| formula | system | method | result |
|---|---|---|---|
| first transition state in the wet etching of MoO₃ by F⁻(aq), modeled as Mo-O bond breaking in the MoO₂(OH)-OMoO₂OH cluster | 2 further explicit waters, etchant at 1 mol/L, a path on which the metal first binds the new group; at this point: Mo-F forms and H transfer | B3LYP-D4/C-PCM | Mo-O distance (bond to the leaving group) 1.847 Å; magnitude of the imaginary frequency 91 cm-1; Mo-F distance (forming bond) 2.975 Å; angle between the forming bond and the bond to the leaving group 79 degrees |
| transition structure of the aqueous acid hydrolysis (H₃O⁺) of Mo-O in the MoO₂(OH)-OMoO₂OH model cluster of MoO₃ | 4 further explicit waters, etchant at 1 mol/L, hydrolysis; at this point: Mo-O breaks | B3LYP-D4/C-PCM | Mo-O distance (bond to the leaving group) 3.041 Å; magnitude of the imaginary frequency 56 cm-1 |
| reaction MoOCl₄ + CH₃C(O)OH → MoO(CH₃C(O)O)Cl₃ + HCl in the gas phase | - | ωB97X-D3(BJ) | Mo-O distance (new bond in the first product) 2.02 Å; Mo-O Mayer bond order (new bond in the first product) 1.08; Hirshfeld charge on the Mo in the first product 0.85 e; H-Cl distance (new bond in the second product) 1.28 Å; H-Cl Mayer bond order (new bond in the second product) 0.99 |
| the gas-phase ligand exchange MoO2(acac)2 + SiH2Cl2 → MoO2(acac)Cl + SiH2ClOC(CH3)(CHC(CH3)(O)) | acac: acetylacetonate | ωB97X-D3(BJ) | Mo-O distance (reacting bond in the first reactant) 2.00 Å; Mo-O Mayer bond order (reacting bond in the first reactant) 0.95; Hirshfeld charge on the Mo in the first reactant 0.93 e; Si-Cl distance (reacting bond in the second reactant) 2.04 Å; Si-Cl Mayer bond order (reacting bond in the second reactant) 1.18; Hirshfeld charge on the Si in the second reactant 0.35 e |
| reactant-complex minimum on the gas-phase potential energy surface for MoOF₄ + Si(OSiH₃)₃ → MoF₄ + Si(O)(OSiH₃)₃ | doublet; second reactant: a molecular model of an E′ centre, which is a threefold Si with an unpaired electron; surface modeled: silica | ωB97X-D3(BJ) | Mo-O distance (bond that the reaction breaks) 1.63 Å; Mo-O Mayer bond order (bond that the reaction breaks) 2.11; Si-O distance (bond that the reaction forms) 4.08 Å; Si-O Mayer bond order (bond that the reaction forms) 0.00 |